Compound & Symmetry & Case & Method & Remark & Result & experiment \\
\hline
rhombohedral NaLiBi2O6 & R3, No. 146 & keeping the NaLiNb2O6 lattice & vdW-DF & - & theoretical smallest direct gap 1.014 eV & - \\
monoclinic CoPdNi2Si8 & Cm, No. 8 & -0.8% isotropic strain within the (010) plane & MACE-MPA-0 (machine-learned potential) & - & energy relative to the unstrained cell 1.168 meV/atom; mean in-plane stress, positive in tension -1.671 GPa & - \\
orthorhombic HfTiSiGe & Pmmm, No. 47 & - & DFT-PBEsol & - & density 8.310 g/cm³; mean distance to the nearest neighbour 2.671 Å; lattice constant a 3.749 Å; lattice constant b 3.806 Å; lattice constant c 4.580 Å; mean distance from the Hf site to its 12 nearest neighbours 2.869 Å & - \\
rhombohedral AuLi5Cl6 & R3, No. 146 & +2.4% strain applied along the [0001] axis & PBE0@PBE & - & theoretical band gap 4.84 eV & - \\
hexagonal Ga2TeSe & P63mc, No. 186 & - & r2SCAN+D3(BJ) & - & hole mass (harmonic mean over directions) 0.278 m_e; shear modulus (Hill average) 19.27 GPa; Young's modulus (Hill average) 47.42 GPa; elastic constant C11 91.02 GPa; elastic constant C12 22.38 GPa & - \\
monoclinic indium(II) selenide & - & - & HSE06@PBE & - & theoretical smallest direct gap 1.857 eV & InSe (rhombohedral, R3m): smallest direct gap = 1.35 eV \\
monoclinic SnSi3O8 & P2/m, No. 10 & - & rigid-ion Morse (force field) & - & volume 9.2 Å³ per atom & - \\
tetragonal CdSnO2 & P4mm, No. 99 & - & rVV10 & - & formation energy -1.14 eV per atom & - \\
orthorhombic MnFe2Co2 & Fmmm, No. 69 & +2.25% isotropic strain within the (001) plane & DFT-PBE & - & magnetic moment 2.07 μB per atom & - \\
orthorhombic WMo2Si6 & C222, No. 21 & -4.5% strain applied along the [010] axis & DFT-PBEsol & - & lattice constant a 4.600 Å; lattice constant b 7.569 Å; lattice constant c 6.666 Å; density 7.789 g/cm³; mean distance to the nearest neighbour 2.513 Å; shortest distance from Mo to its first shell of neighbours 2.516 Å & - \\
chromium ditelluride (CrTe2) & - & 2D sheet, uniaxially strained by +1.6% along a shortest lattice vector & DFT-r2SCAN & - & work function 5.47 eV & - \\
NbW2Ta & P2/m & -2.4% biaxial strain in the (001) plane, other dimensions held & DFT-r2SCAN & doubtful & energy relative to the unstrained cell 35.58 meV/atom & - \\